Computed values

ordered Cd0.75Zn0.25Se (P-43m), gap: HSE06, wavelength: 193, thickness: 500 by r2SCAN+rVV10 with independent particles and HSE06's gap → spread of the onset of absorption between polarisations 0.00 eV, absorption coefficient at 193 nm 138.28 per μm, limiting solar efficiency of a film 500 nm thick 27.7 %, electronic permittivity by independent particles 6.20
NaSbS2 (C2/m) by r2SCAN with independent particles and HSE06's gap → spread of the onset of absorption between polarisations 0.59 eV, electronic permittivity by independent particles 17.92, limiting solar efficiency of a film 500 nm thick 20.8 %, absorption coefficient at 589 nm 35.89 per μm
hexagonal perovskite Ba5Nb4O15, gap: own, wavelength: 589, thickness: 500 by r2SCAN with independent particles and r2SCANh's gap → spread of the onset of absorption between polarisations 0.09 eV, absorption coefficient at 589 nm 0.00 per μm, limiting solar efficiency of a film 500 nm thick 0.0 %, electronic permittivity by independent particles 4.58, Abbe number 26.6
beta-TaON (P21/c), gap: HSE06, wavelength: 450, thickness: 500 by r2SCAN+rVV10 with independent particles and HSE06's gap → spread of the onset of absorption between polarisations 0.24 eV, absorption coefficient at 450 nm 0.00 per μm, limiting solar efficiency of a film 500 nm thick 1.4 %, electronic permittivity by independent particles 7.19, Abbe number 16.8